Simulation summary

BaCaAl4Pb2Si2 (P3m1, #156), superlattice with 2/2 periodicity
functional: DFT-PBE
density of states within about 0.4 eV of the Fermi level: 0.290 states/eV per atom

Co3Pd intermetallic (Imm2, #44)
functional: r2SCAN+rVV10
density of states within about 0.4 eV of the Fermi level: 0.827 states/eV per atom
spin polarisation near the Fermi level: -69.27 %
largest spin moment on one atom: 1.926 μB

MoVTeSSe2 (P3m1, #156), superlattice with 2/2 periodicity
functional: rev-vdW-DF2
density of states within about 0.4 eV of the Fermi level: 0.395 states/eV per atom
spin polarisation near the Fermi level: -22.22 %
largest spin moment on one atom: 0.790 μB

hcp iridium
functional: DFT-r2SCAN
density of states within about 0.4 eV of the Fermi level: 1.155 states/eV per atom

PtAu intermetallic (P4/nmm, #129), superlattice with 2/2 periodicity
functional: DFT-PBE
remark: doubtful
density of states within about 0.4 eV of the Fermi level: 0.823 states/eV per atom

Ni3Ga (Pm-3m)
functional: DFT (LDA)
density of states within about 0.4 eV of the Fermi level: 0.976 states/eV per atom
spin polarisation near the Fermi level: -29.07 %
largest spin moment on one atom: 0.245 μB

rock-salt zirconium mononitride
functional: DFT (LDA)
density of states within about 0.4 eV of the Fermi level: 0.317 states/eV per atom

barium strontium platinum arsenide (BaSrPt2As2) (P-3m1, #164), superlattice with 1/1 periodicity
functional: DFT-PBEsol
density of states within about 0.4 eV of the Fermi level: 0.551 states/eV per atom

TaMo intermetallic (P4/mmm, #123), superlattice with 3/3 periodicity
functional: DFT-PBEsol
density of states within about 0.4 eV of the Fermi level: 0.652 states/eV per atom
Drude plasma energy (mean over directions): 6.878 eV
Drude plasma energy (in the basal plane): 7.351 eV
Drude plasma energy (along c): 5.817 eV
resistivity times mean free path, ρλ (mean over directions): 7.765 10⁻¹⁶ Ω m²
resistivity times mean free path, ρλ (in the basal plane): 6.803 10⁻¹⁶ Ω m²

ZrTiTa2Si3Ge (Pm, #6), superlattice with 1/1 periodicity
functional: DFT-PBE
density of states within about 0.4 eV of the Fermi level: 0.551 states/eV per atom

Nb2PSbS2 (Cm)
functional: AM05
remark: doubtful: the average over energy may be far from the value at the Fermi level itself, and can even change the other way
density of states within about 0.4 eV of the Fermi level: 0.413 states/eV per atom

TaNbCN (P3m1, #156), superlattice with 2/2 periodicity
functional: DFT-PBE
density of states within about 0.4 eV of the Fermi level: 0.377 states/eV per atom

AgCuNiSn intermetallic (Pm, #6), superlattice with 4/4 periodicity
functional: DFT (LDA)
density of states within about 0.4 eV of the Fermi level: 0.462 states/eV per atom

FeCoNi (P3m1)
functional: DFT-PBEsol
density of states within about 0.4 eV of the Fermi level: 1.249 states/eV per atom
spin polarisation near the Fermi level: -45.66 %
largest spin moment on one atom: 2.347 μB

HfTiTaNbN4 (P2), 2 + 2 superlattice
functional: DFT-r2SCAN
density of states within about 0.4 eV of the Fermi level: 0.382 states/eV per atom

WGeSi (Cmcm, #63)
functional: DFT-r2SCAN
density of states within about 0.4 eV of the Fermi level: 0.147 states/eV per atom

Hf2S2TeSe (P3m1, #156), superlattice with 1/1 periodicity
functional: rev-vdW-DF2
remark: doubtful
density of states within about 0.4 eV of the Fermi level: 0.158 states/eV per atom

CuPt intermetallic (P4/mmm, #123), superlattice with 1/1 periodicity
functional: DFT-PBEsol
remark: doubtful
density of states within about 0.4 eV of the Fermi level: 0.843 states/eV per atom

NbMoNi6 intermetallic (Pmm2, #25), superlattice with 1/1 periodicity
functional: WC
density of states within about 0.4 eV of the Fermi level: 0.767 states/eV per atom

copper indium antimonide (Cu2InSb) (Pmn21, #31)
functional: DFT-PBE
density of states within about 0.4 eV of the Fermi level: 0.353 states/eV per atom

Cu (copper)
functional: DFT-PBE
density of states within about 0.4 eV of the Fermi level: 0.305 states/eV per atom

Nb2S2TeSe (R3m, #160), superlattice with 1/1 periodicity
functional: PBE+D3(BJ)
density of states within about 0.4 eV of the Fermi level: 0.749 states/eV per atom

tetragonal hafnium dihydride
functional: DFT-PBE
density of states within about 0.4 eV of the Fermi level: 0.185 states/eV per atom

lithium copper mercury antimonide (Li2CuHgSb2) (P3m1, #156), superlattice with 2/2 periodicity
functional: DFT-PBEsol
density of states within about 0.4 eV of the Fermi level: 0.288 states/eV per atom